Simulation summary

* wurtzite GaN [P63mc], As on N's site next to interstitial H, charge -1, Cs symmetry: PBEsol at r2SCAN's lattice shortest H–Ga bond length at the defect 1.626 Å